Compound	Symmetry	Case	Theory	Remark	Result
Ag8CuSb3	P3m1	-	r2SCAN+SOC	doubtful	density of electronic states g(E) within roughly 0.4 eV on either side of the Fermi level 0.345 states/eV per atom
Ir3P2	P-4m2	-	HSE06	-	cell volume per atom 14.2 Å³/atom
K2LiGaF6	Fm-3m	at p = 10 GPa	HSE06	-	theoretical smallest direct gap 9.662 eV
Na2LiCa6N3Se3	C2/m	-	mBEEF	-	theoretical band gap 1.30 eV